Compound & Symmetry & Case & Method & Integrated spin density summed over all Ag sites [electrons] & Integrated spin density summed over all O sites [electrons] & Integrated spin density summed over all Si sites [electrons] \\
\hline
α-quartz SiO2 & P3221 & Ag on Si's site, charge -2, spin 1/2, about C2 symmetry & r2SCAN on HSE06 geometries & 0.54 & 0.45 & 0.01 \\